[MoO₃(C₆H₄O₂)]²⁻ dianion in the aqueous phase, trigonal bipyramidal, singlet, ligand bound by 2 phenolic O; ligand, in any protonation state: catecholate
functional: B3LYP-D4/C-PCM with 12 explicit outer waters
mean bond length from Mo to the ligand's phenolic O: 2.115 Å
mean bond length from Mo to oxo: 1.749 Å
number of hydrogen bonds donated to the outer waters: 0.00
number of hydrogen bonds accepted from the outer waters: 7

amorphous gallium zinc oxide (Ga:Zn = 2:1 in atomic ratio) with interstitial fluorine, fluoride site at q = -1, F–Zn bond lengths 1.97, 2.03 and 2.48 Å, E_F at the CBM, referenced to ½F₂
functional: HSE06
remark: a learned potential made the glass; not checked against measurements; one site in one model
formation energy (charge -1): -3.65 eV

gas-phase reaction SiH3N(C(CH3)(NCH(CH3)2))(CH(CH3)2) → SiH3N(C(CH3)(NCHCH3))(CH(CH3)2) + CH3
functional: a collision-limit estimate on ωB97M-V//PBE0-D3(BJ) with Lindemann falloff
remark: not checked against measurements
log10 of an upper bound on the rate constant in s⁻¹ (300 °C, in 100 Pa of N2): -9.6

Si(100)-(2×1), with one H on each dimer atom, band of the antisymmetric N-C stretch of CH3 bonded to N (mixed with the rock of CH3 bonded to N; 2 modes per cell) at the reacting site after the step Si-H* + HfCp(NMe2)3 → Si-Hf(C5H5)(NMe2)2* + HNMe2, 1.2 nm² cell
functional: rev-vdW-DF2
remark: the product may have lower forms
harmonic wavenumber (intensity-weighted mean): 1146 cm-1

gaseous CBr2I2⁻, doublet, anion of: dibromodiiodomethane
functional: ωB97X-D3(BJ)
lowest Hirshfeld spin population on one I atom: 0.09
highest Hirshfeld spin population on one I atom: 0.45

a-HfO₂ with a surface OH coverage of 6.7 per nm², reaction Hf(NMe2)4 → HfC8H24N4(H)* (in which the surface's O-H bond parts, with what it took from the surface in brackets; Hf(NMe2)4 = tetrakis(dimethylamido)hafnium) at a full inhibitor layer of aniline (bound by aniline + OH* → C6H6N* + H2O; 4.2 per nm²), 1.19 nm² surface unit cell
functional: r2SCAN+rVV10
remark: one patch of a glass that a learned potential made
Bader charge of the reacting O atom at the transition state: -1.32 e
Bader charge of the reacting H atom at the transition state: 0.56 e
Bader charge of the reacting N atom at the transition state: -1.21 e

gas-phase reaction PH2(tBu) + NH3 → PH2(NH2) + isobutane
functional: transition-state theory on ωB97M(2)//PBE0-D3(BJ)
remark: not checked against measurements; the barrier from the reactants' complex may be much higher
log10 of the rate per molecule in s⁻¹ under 100 Pa of the co-reactant (200 °C): -29.8
log10 of the rate per molecule in s⁻¹ under 100 Pa of the co-reactant (300 °C): -24.1
log10 of the rate per molecule in s⁻¹ under 100 Pa of the co-reactant (400 °C): -20.2

CH₃CH(CH₂)CH₃ ligand loss from Al(CH₃CH(CH₂)CH₃)I2* to give AlI₂* and CH₃CH(CH₂)CH₃* on aluminum-terminated γ-TiAl(110)
functional: optB88-vdW//rev-vdW-DF2
remark: the same calculation in rev-vdW-DF2 missed its lab check; only an estimate, as no saddle converged
activation barrier from the adsorbed reactant: 0.27 eV
energy of the transition state relative to the gas-phase reactant: -1.74 eV